First-principles data

Formula, Space group, Case, Method, Remark, Result
monoclinic hafnium oxide, #14, "complex formed by a Zr-for-Hf substitution and a Ti-for-Hf substitution, charge -2, spin 1, about C1 symmetry, nucleus: Hf with 7 O at 2.05 to 2.27 Å, 3.39 Å from the atom with the most spin", PBEsol on HSE06 geometries, -, Voronoi atomic spin population ρ 0.023 electrons
bixbyite indium oxide, -, "complex formed by a Si-for-In substitution and a Mo-for-In substitution, charge +2, spin 1, on the In site with 6 O at a mean 2.19 Å and the In site with 6 O at a mean 2.19 Å, about C1 symmetry, nucleus: Mo with 6 O at 1.92 to 2.27 Å, part of the defect and with the most spin", r2SCAN on HSE06 geometries, -, Voronoi atomic spin population ρ 1.550 electrons
alpha-quartz silica, -, "complex formed by a Zr-for-Si substitution and a Sn-for-Si substitution, charge +1, spin 1/2, about C1 symmetry, nucleus: Si with 4 O at 1.59 to 1.63 Å, 3.71 Å from the atom with the most spin", r2SCAN on HSE06 geometries, -, Voronoi atomic spin population ρ 0.000 electrons
ordered Hf₀.₅Zr₀.₅O₂, #7, "complex formed by a W-for-Hf substitution and an Al-for-Zr substitution, polar orthorhombic phase, Hf and Zr in alternate (001) planes, charge -3, spin 1, about C1 symmetry, nucleus: Hf with 7 O at 2.07 to 2.22 Å, 3.31 Å from the atom with the most spin", HSE06, -, Voronoi atomic spin population ρ 0.023 electrons; integrated d spin density inside the atomic PAW sphere 0.019 electrons
gallium phosphide (GaP), -, "Au-for-Ga substitution, charge +1, spin 3/2, about Td symmetry, nucleus: Ga with 4 P at 2.36 Å, 9.44 Å from the atom with the most spin, mean of 4 alike", PBEsol on HSE06 geometries, the ground state is unsure; a mean over unlike nuclei or directions; not a gapped ground state in this method, Voronoi atomic spin population ρ 0.001 electrons
4H-silicon carbide, -, "Au-for-Si substitution, 4H polytype, charge +1, spin 1, on the hexagonal site of Si, about Cs symmetry, nucleus: C with 3 Si at 1.86 Å and 1 Au at 2.14 Å, with the most spin", r2SCAN on HSE06 geometries, the ground state is unsure, Voronoi atomic spin population ρ 0.373 electrons
diamond cubic Si, Fd-3m, "Te on Si's site next to interstitial F, charge 0, spin 1/2, about C3v symmetry, nucleus: Si with 3 Si at 2.34 Å and 1 Te at 2.61 Å, with the most spin, mean of 3 alike", PBEsol on HSE06 geometries, the cell is far too small for this state; sensitive to the k-mesh, Voronoi atomic spin population ρ 0.052 electrons
monoclinic zirconia, -, "complex formed by an O vacancy and a La-for-Zr substitution, charge 0, spin 1/2, on the O site with 3 Zr at a mean 2.09 Å, about C1 symmetry, nucleus: Zr with 6 O at 2.07 to 2.17 Å, 3.6 Å from the atom with the most spin", DD-PBE0 on HSE06 geometries, -, Voronoi atomic spin population ρ 0.242 electrons